Computed values

| Formula | Symmetry | Functional | Result |
|---|---|---|---|
| CaIrIn6 | P4/mmm, tetragonal | DFT (r2SCAN) | D(EF) 0.36 per eV per atom |
| Tl3RuBr7 | P1, triclinic | r²SCAN+rVV10 | mean Bader atomic volume of thallium 31.4 Å^3; mean Bader atomic volume of ruthenium 13.9 Å^3; mean Bader atomic volume of bromine 31.6 Å^3 |
| CsNaHfSe3 | Cmcm, orthorhombic | r²SCAN+rVV10 | minimum Hf–Se interatomic distance 2.44 Å; minimum Na–Se interatomic distance 2.78 Å; minimum Cs–Se interatomic distance 3.67 Å |
| SrIr2Si2 | I4/mmm, tetragonal | DFT (r2SCAN) | modulus of rigidity (G) 92.0 GPa; Young modulus 218 GPa; ν 0.18; volumetric mass density 9.84 g/cm^3; incompressibility K 103 GPa; universal anisotropy index A^U 0.81 |
| Fe2VS3 | P21/m, monoclinic | r²SCAN+rVV10 shifted to the HSE06 gap | refractive index extrapolated to infinite wavelength 3.61; ε_inf 13.0; refractive index at 589 nm 3.71; birefringence in the long-wavelength limit 1.401; birefringence at a wavelength of 589 nm 1.205; direct-transition absorption onset at α = 1 × 10⁴ cm⁻¹ 0.91 eV |
| VCuGa2 | P4/mmm, tetragonal | DFT (r2SCAN) | net magnetization 0.0 μB/atom |
| KBiGeS3 | P21/m | r²SCAN+rVV10 | mean Bader atomic volume of potassium 21.3 Å^3; mean Bader atomic volume of bismuth 21.6 Å^3; mean Bader atomic volume of germanium 17.7 Å^3; mean Bader atomic volume of sulfur 32.0 Å^3 |
| Rb6AuI3Br2 | C2/m, monoclinic | r²SCAN+rVV10 | calculated lowest direct energy gap with spin–orbit effects 3.70 eV |